First-principles data

Compound; Symmetry; System; Theory; Remark; Result
InGaZnO4; P2/m; Al on Ga's site next to a vacancy of Ga, Ga and Zn ordered in rows, charge -3, atom: Al with 5 O at 1.73 to 2.14 Å, part of the defect; r²SCAN; -; ground-state Bader charge of Al 2.49 e
adsorbate-free Si(001)-(2×1); -; "reaction SiH2Cl2(g) → SiHCl2* + H* (dissociative adsorption; SiHCl2 goes to the As atom and H to the Si atom) at the two atoms of one dimer (bare Si and bare As), 2.36 nm² cell"; transition-state theory on RPBE//r2SCAN+rVV10; r2SCAN+rVV10 missed its lab check on barriers; "lg(r/s⁻¹) per free surface site, gas → TS, 1 Torr, 400 °C -5.1; lg(r/s⁻¹) per free surface site, gas → TS, 1 Torr, 600 °C -3.5; lg(r/s⁻¹) per free surface site, gas → TS, 1 Torr, 800 °C -2.5; lg(r/s⁻¹) per free surface site, gas → TS, 1 Torr, 1000 °C -1.8"